Simulation summary

Si(100)-(2×1), with one H on each dimer atom, band of the Si-H stretch of SiH bonded to three Si (2 modes per cell) at the reacting site before the step Si-H* + HfI4 → Si-HfI3* + HI, 1.2 nm² cell by rev-vdW-DF2 -> mean length of the stretching bonds 1.505 Å
amorphous SiO2 with 4.1 Si-CH3 per nm², band of the C-H stretch of CH3 bonded to Si (one mode per cell), 1.5 nm² per periodic cell by r2SCAN+rVV10 (remark: one small patch, and a learned potential made the glass) -> mean length of the stretching bonds 1.077 Å, Cartesian force constant between the bond's two atoms (along the bond) 32.9 eV/Å²
saturated AlN(10$\bar{1}$0) with one Al–NH$_2$ bond per topmost Al and one N–H bond per topmost N, band of the antisymmetric C-H stretch of CH3 bonded to N (the higher in wavenumber of 2 such; 3 modes per cell) at the reacting site after the step N-H* + Hf(NMe2)4 → N-Hf(NMe2)3* + HNMe2, 0.9 nm² per periodic cell by DFT-PBEsol (remark: the product may have lower forms) -> mean length of the stretching bonds 1.107 Å
hydroxylated α-Al2O3(0001), with 15.3 bridging OH per nm², band of the Mo-O stretch of O bonded to Mo (one mode per cell) at the reacting site after the step O-H* + MoOCl4 → O-MoOCl3* + HCl, 1.4 nm² cell by rev-vdW-DF2 (remark: the product may have lower forms) -> mean length of the stretching bonds 1.681 Å